When ZnCd₃Hg₆S₄Te₆ (Pm) is calculated with SG4, the mixing energy relative to Cd₂Hg₃S₂Te₃ and Zn₂Hg₃S₂Te₃ in the R3m structure is -8.183 meV/atom.